crystal; space group; system; theory; remark; greatest distance moved by any host atom [angstrom]
monoclinic Hf2ZrFe4Ge4; C2/m, No. 12; point defect Zr_Hf⁰, 33-atom cell; r2SCAN meta-GGA; doubtful: the cells may differ in a second way, such as a distortion that only some of them made, so their differences needn't come from the stated change; 0.198
orthorhombic CaMg4Rh; Pmma, No. 51; point defect Vac_Mg⁰ (5-fold site), 24-atom cell; r2SCAN meta-GGA; -; 0.141